Calculated properties

Calculations on substitutional Co on Ru sites at the RuAl(110)/TaN(0001) interface (WC-type TaN, Ta-terminated) (one solute atom per 1.51 nm², with TaN strained 1.6% and -0.5% to fit a 6:10 surface-cell match at 24.7° rotation) with GGA-PBEsol (remark: not checked against measurements; an idealized interface, with no sites tried inside the TaN) yield a segregation energy from a substitutional site in bulk RuAl (negative if bound) (most stable site) of -0.05 eV.

Calculations on Ti-for-Ru substitution at the Σ7 (321)[-111] STGB of CsCl-type RuAl (1.00 nm² per solute atom) with r²SCAN (remark: not checked against measurements) yield a segregation energy from a substitutional site in bulk RuAl (negative if bound) (most stable site) of -0.61 eV.

With r²SCAN, we obtain for RuAl(110)/SiO2(0001) coincidence interface (α-quartz, O-terminated), Mn on Al site (one solute atom per 1.26 nm², with SiO2 strained 1.1% and -1% to fit a 10:6 surface-cell match at 0° rotation) (remark: not checked against measurements; an idealized interface, with no sites tried inside the SiO2; the partner has distorted; the host has moments that may be an artifact; the interface was relaxed in a higher electronic state) a segregation energy from a substitutional site in bulk RuAl (negative if bound) (most stable site) of -0.25 eV.